Calculated properties

Within HSE06 hybrid DFT, an N vacancy in the near-interface region of SiO$_{2}$ on polar-face Al$_{0.25}$Ga$_{0.75}$N (0.7 Å into the Al0.25Ga0.75N from interface 2, the N face, (000-1), of Al0.25Ga0.75N against SiO2, at a site bonded to 1 Al + 2 Ga + 1 Si) (remark: one site in one model; one charge is only metastable; the defect moves or rebonds away from this site; this method missed its lab check; includes rebonding) is found to have a vertical CTL from q = -1 to q = 0 with respect to the Al$_{0.25}$Ga$_{0.75}$N VBM of 2.53 eV, a Franck-Condon relaxation energy in charge state 0 after the vertical transition from -1 of 1.33 eV and a configuration coordinate displacement ΔQ for the 0/-1 transition of 6.5 amu^½ Å. Within HSE06 hybrid DFT, V_Ga near the Si$_{3}$N$_{4}$/Al$_{0.25}$Ga$_{0.75}$N interface on the polar faces of Al$_{0.25}$Ga$_{0.75}$N (3.2 Å into the Al$_{0.25}$Ga$_{0.75}$N from interface 1, the metal face, (0001), of Al$_{0.25}$Ga$_{0.75}$N against Si$_{3}$N$_{4}$, site bonded to 4 N) (remark: one site in one model; this method missed its lab check) is found to have a vertical CTL from q = 0 to q = -1 with respect to the Al$_{0.25}$Ga$_{0.75}$N VBM of 2.18 eV, a Franck-Condon relaxation energy in charge state -1 after the vertical transition from 0 of 0.57 eV, a vertical CTL from q = -1 to q = 0 with respect to the Al$_{0.25}$Ga$_{0.75}$N VBM of 0.91 eV, a Franck-Condon relaxation energy in charge state 0 after the vertical transition from -1 of 0.69 eV and a configuration coordinate displacement ΔQ for the 0/-1 transition of 3.2 amu^½ Å.